r2SCAN+rVV10 run on monoclinic Ba2 Ca1 Te4 Y1 (space group P2/m), Zr substituting for Y, substituted fraction x = 1/4 (remark: doubtful: it includes the strain energy of another functional's geometry) finished: energy of substitution = 2.28 eV
PBEsol run on LiNbO3-type magnesium titanium trioxide (space group R3c), Te substituting for Mg, substituted fraction x = 1/8 finished: energy of substitution = 7.65 eV
PBEsol run on monoclinic Al1 As3 Ga1 In1 (space group C2), Sb substituting for As (next to 1 Al, 1 Ga and 2 In), substituted fraction x = 1/18 finished: energy of substitution = 0.61 eV
HSE06 run on cubic Ni7 Ti1 (space group Fm-3m), Hf substituting for Ti, substituted fraction x = 1/4 (remark: doubtful: it includes the strain energy of another functional's geometry) finished: energy of substitution = -0.33 eV